Q: What does DFT-HSE06 give for K2TaNbO6 (space group Imm2)?
A: The calculated minimum vertical band gap is 3.507 eV.

Task: estimate the DFT (LDA) result for Ru9Ni (space group P-6m2) (remark: doubtful: it includes the strain energy of another functional's geometry).
Answer: ΔHf 0.05 eV/atom